First-principles data

We ran HSE12 on CdMg4STe4 (#44) and found that its atomic volume is 31.6 Å³ per atom.